First-principles data

Task: estimate the harmonic transition-state theory on rev-vdW-DF2 result for the reaction Ru(MeCp)2* → Ru(cyclo[C(CH2)CHCHCHCH])(MeCp)* + H* on Ru(0001) precovered with 1.3 (MeCp) per nm² (lateral cell area: 1.59 nm²) (remark: this method missed its lab check on clean surfaces' barriers; any barrier to entering the layer is left out; may be too fast, as any rise to the separated fragments isn't counted).
Answer: log10 of the reactive sticking probability at 300 °C, assuming no blocking by the layer -0.2